Calculated properties

1. Sr$_{2}$RuGaN [P4/mmm, No. 123], neutral antisite nitrogen on the gallium sublattice (N$_{\mathrm{Ga}}$), 30 atoms per supercell: rev-vdW-DF2 average DOS within approximately ±0.4 eV of the Fermi level 0.532 states/eV per atom
2. Be6NiZn [R-3m]: DFT-LDA average DOS within approximately ±0.4 eV of the Fermi level 0.199 states/eV per atom
3. Ti$_{2}$ZnN [P6$_{3}$/mmc, No. 194]: HSE06 hybrid DFT average DOS within approximately ±0.4 eV of the Fermi level 0.343 states/eV per atom
4. Ca$_{2}$Zn$_{7}$Ga [P$\bar{4}$m2, No. 115], gold substituting for zinc (Au$_{\mathrm{Zn}}$) (site 2 of 5), 14.3% Au-doped: r2SCAN meta-GGA average DOS within approximately ±0.4 eV of the Fermi level 0.394 states/eV per atom
5. Au$_{3}$Ag$_{2}$Sn$_{2}$ [C2/m, No. 12], indium substituting for silver (In$_{\mathrm{Ag}}$), 1/8 substitution: r2SCAN meta-GGA average DOS within approximately ±0.4 eV of the Fermi level 0.304 states/eV per atom
6. AgCuAl3 [I4mm], neutral Cu vacancy, 45-atom cell: HSE06 hybrid DFT (remark: doubtful) average DOS within approximately ±0.4 eV of the Fermi level 0.291 states/eV per atom
7. La$_{2}$Pt$_{3}$AuAl$_{4}$ [P$\bar{4}$m2, No. 115], neutral lanthanum interstitial (La$_{\mathrm{i}}$), 40 atoms per supercell: r2SCAN meta-GGA average DOS within approximately ±0.4 eV of the Fermi level 0.513 states/eV per atom
8. Sr$_{3}$Pt$_{8}$Zn [Cm, No. 8]: r2SCAN meta-GGA average DOS within approximately ±0.4 eV of the Fermi level 0.441 states/eV per atom
9. VNiGa [I4mm, No. 107], neutral nickel vacancy (Vac$_{\mathrm{Ni}}$), 27 atoms per supercell: DFT (PBEsol) average DOS within approximately ±0.4 eV of the Fermi level 0.790 states/eV per atom
10. Cu$_{2}$Al$_{3}$ [P$\bar{3}$m1, No. 164], gallium substituting for copper (Ga$_{\mathrm{Cu}}$), 1/12 substitution: optB88-vdW average DOS within approximately ±0.4 eV of the Fermi level 0.304 states/eV per atom
11. Ba$_{3}$Sr$_{3}$Ca [P6$_{3}$/m, No. 176]: HSE06 hybrid DFT average DOS within approximately ±0.4 eV of the Fermi level 1.238 states/eV per atom
12. TiRh$_{3}$ [P6$_{3}$/mmc, No. 194], ruthenium substituting for rhodium (Ru$_{\mathrm{Rh}}$), 1/18 substitution: DFT (PBEsol) average DOS within approximately ±0.4 eV of the Fermi level 0.896 states/eV per atom